First-principles data

Task: estimate the r2SCAN+D3(BJ)-ATM result for Fr2CsHF2 in C2/m, #12 (remark: doubtful: it includes the strain energy of another functional's geometry).
Answer: excess enthalpy over a mechanical mixture of P-3m1 Fr3HF2 and P-3m1 Cs3HF2 1.144 meV/atom

Task: estimate the r2SCAN+D3(BJ)-ATM result for FrCs5H2F4 in C2/m, #12 (remark: doubtful: it includes the strain energy of another functional's geometry).
Answer: excess enthalpy over a mechanical mixture of P-3m1 Fr3HF2 and P-3m1 Cs3HF2 1.188 meV/atom